Simulation summary

compound	space group	system	method	electron effective mass [m_0]	experiment
TaNbO<sub>5</sub>	I4mm, no. 107	-	PBEsol	0.38	-
gallium(III) nitride	-	-	PBE+D3	0.17	electron mass 0.2 m_e (wurtzite, 300 K)
SnGe<sub>4</sub>Si<sub>7</sub>	Cm, no. 8	uniaxial [010] strain of +2.25%	LDA	0.31	-
Ba<sub>3</sub>TiO<sub>5</sub>	I4/mcm, no. 140	at 4 GPa	PBEsol	1.27	-
lanthanum aluminum oxide	P-3m1, no. 164	-	PBEsol	0.42	-
BaCaHf<sub>2</sub>O<sub>6</sub>	P4/mmm, no. 123	at the lattice parameters of BaCaTi<sub>2</sub>O<sub>6</sub>	r²SCAN	0.45	-
SnSiO<sub>4</sub>	C2, no. 5	at 4 GPa	PBE+D3(BJ)	0.53	-
TlI	Fm-3m	-	PBE+SOC	0.29	-